Computed values

Task: estimate the DFT (PBEsol) result for the TaW₂Mo₄ (010) surface (space group Cm) (6.3 Å film).
Answer: surface formation energy 3.85 J m⁻²

Task: estimate the r²SCAN+SOC result for the AgSbS₂ (100) surface (space group Pnma) (9.3 Å film) (remark: doubtful: it includes the strain energy of another functional's geometry).
Answer: surface formation energy 0.37 J m⁻²

Task: estimate the DFT (r2SCAN) result for the CaTiO₃ (101̄1) surface (space group R3̄) (8.7 Å film).
Answer: surface formation energy 1.07 J m⁻²

Q: What does hybrid DFT (HSE06) give for the (11-20) surface of WCo (space group R-3m) (6.7 Å film) (remark: doubtful: it includes the strain energy of another functional's geometry)?
A: The surface formation energy is 3.00 J m⁻².

Task: estimate the PET-OMat-S (machine-learned potential) result for the (101) surface of ZrV2Ga4 (space group I4/mmm) (4.0 Å film).
Answer: surface formation energy 1.33 J m⁻²

Task: estimate the DFT (r2SCAN) result for the (001) surface of TiIrGe (space group Pnma) (14.7 Å film).
Answer: surface formation energy 2.21 J m⁻²

Task: estimate the DFT (LDA) result for the (110) surface of Ru2CoNi2Al5 (space group P4mm) (4.2 Å film) (remark: doubtful: it includes the strain energy of another functional's geometry).
Answer: surface formation energy 2.61 J m⁻²

Task: estimate the DFT (PBEsol) result for the (10-10) surface of SnAs (space group P63/mmc) (3.4 Å film).
Answer: surface formation energy 0.61 J m⁻²

Task: estimate the DFT (r2SCAN) result for the MgPt₅Pd₂ (100) surface (space group I4/mmm) (5.8 Å film).
Answer: surface formation energy 2.03 J m⁻²

Q: What does DFT (r2SCAN) give for the Ni₂Ge₃O₈ (110) surface (space group C2/m) (9.8 Å film)?
A: The surface formation energy is 1.37 J m⁻².

Q: What does DFT (LDA) give for the Ti₅Si (101̄0) surface (space group R32) (7.2 Å film) (remark: doubtful: it includes the strain energy of another functional's geometry)?
A: The surface formation energy is 2.33 J m⁻².

Q: What does vdW-DF-C09 give for the IrPTe (001) surface (space group P2₁/c) (12.1 Å film) (remark: doubtful: it includes the strain energy of another functional's geometry)?
A: The surface formation energy is 1.40 J m⁻².

Q: What does MACE-MPA-0 (machine-learned potential) give for the ScPdGa (112̄0) surface (space group P6̄m2) (10.9 Å film)?
A: The surface formation energy is 1.32 J m⁻².

Task: estimate the DFT (PBEsol) result for the ordered Hf₀.₅Ti₀.₅Se₂ (110) surface (space group Imma) (12.9 Å film).
Answer: surface formation energy 0.49 J m⁻²

Q: What does DFT (r2SCAN) give for the Pt₅Sn (100) surface (space group C2/m) (4.2 Å film)?
A: The surface formation energy is 2.00 J m⁻².

Q: What does DFT (PBEsol) give for the Cu₇Zn₂ (101̄0) surface (space group P6̄2m) (18.0 Å film)?
A: The surface formation energy is 1.53 J m⁻².

Q: What does DFT (LDA) give for the CoCuAl (100) surface (space group P2₁/m) (7.7 Å film) (remark: doubtful: it includes the strain energy of another functional's geometry)?
A: The surface formation energy is 2.27 J m⁻².

Task: estimate the hybrid DFT (HSE06) result for the (110) surface of KAgC2 (space group P4/mmm) (6.0 Å film).
Answer: surface formation energy 0.14 J m⁻²

Task: estimate the PET-OMat-S (machine-learned potential) result for the (001) surface of Co2C (space group Pnnm) (5.7 Å film).
Answer: surface formation energy 2.50 J m⁻²

Task: estimate the HISS result for the (001) surface of Cr2Rh3 (space group I4/mmm) (9.1 Å film) (remark: doubtful: it includes the strain energy of another functional's geometry).
Answer: surface formation energy 1.92 J m⁻²

Task: estimate the DFT (PBEsol) result for the CaMg₅Pt₆ (010) surface (space group Cmmm) (12.7 Å film).
Answer: surface formation energy 1.60 J m⁻²

Q: What does SevenNet-l3i5 (machine-learned potential) give for the (110) surface of YScAgCu (space group F-43m) (9.7 Å film)?
A: The surface formation energy is 0.71 J m⁻².

Task: estimate the HSEsol result for the Np₂Ni₂In (100) surface (space group P4/mbm) (7.0 Å film) (remark: not the ground state; doubtful: it includes the strain energy of another functional's geometry).
Answer: surface formation energy 1.38 J m⁻²

Task: estimate the r²SCAN+SOC result for the HfTa₅Mo₄ (101) surface (space group P4/mmm) (12.6 Å film) (remark: doubtful: it includes the strain energy of another functional's geometry).
Answer: surface formation energy 3.00 J m⁻²

Task: estimate the r²SCAN+D3(BJ) result for the Sc₄CN (010) surface (space group C2/m) (4.9 Å film).
Answer: surface formation energy 2.25 J m⁻²

Task: estimate the HISS result for the LaZnGa₃ (001) surface (space group P2₁/m) (11.4 Å film) (remark: doubtful: it includes the strain energy of another functional's geometry).
Answer: surface formation energy 0.94 J m⁻²

Q: What does Stillinger-Weber (force field) give for the (010) surface of Cd2HgSe2Te (space group Imm2) (11.1 Å film)?
A: The surface formation energy is 0.63 J m⁻².

Q: What does DFT (r2SCAN) give for the (100) surface of TiNbGe (space group P4/nmm) (10.8 Å film)?
A: The surface formation energy is 2.24 J m⁻².

Task: estimate the DFT (PBEsol) result for the Hf₂Te₃ (101̄0) surface (space group R3̄) (7.9 Å film).
Answer: surface formation energy 0.71 J m⁻²

Task: estimate the WC result for the perite PbBiO₂Cl (110) surface (20.4 Å film) (remark: doubtful: it includes the strain energy of another functional's geometry).
Answer: surface formation energy 0.40 J m⁻²

Task: estimate the DFT (PBEsol) result for the Ti₃MoRh (001) surface (space group Cmcm) (8.8 Å film).
Answer: surface formation energy 2.33 J m⁻²

Task: estimate the DFT (PBEsol) result for the (311) surface of PtAg3 (space group Pm-3m) (4.8 Å film).
Answer: surface formation energy 1.39 J m⁻²